crystal & space group & functional & specific heat at constant volume at 298 K [J/(g K)] \\
\hline
palmierite-type Ba₃V₂O₈ & - & r2SCAN & 0.395 \\
MgCdTeSe & Cc, no. 9 & r2SCAN+rVV10 & 0.276 \\